LAK on r2SCAN geometries gives an O atom (bonded to 1 In and 2 Ga; 3.14 Å from the defect) at an O vacancy (charge +2; the missing O was bonded to 3 In and 1 Ga; nearest metals Ga at 2.1 Å, In at 2.3 Å, In at 2.4 Å, In at 2.5 Å and Zn at 3.1 Å) in amorphous InGaZnO₄ (remark: such values missed their lab check; a learned potential made the glass; includes a lasting rearrangement of the glass) a quadrupole coupling C_Q of ¹⁷O of 4.69 MHz.
r2SCAN-D4/SMD//B3LYP-D4 with no outer waters and a literature proton hydration energy gives the reversible dissociation of C₇H₆N₂(aq) to C₇H₅N₂⁻(aq) and H⁺(aq) (ligand, in any protonation state: benzimidazole) (remark: the same calculation in ωB97M-V/SMD missed its lab check; the method's mean absolute error on like measurements is 3.4 log units) a pKa at 25 °C of 16.5.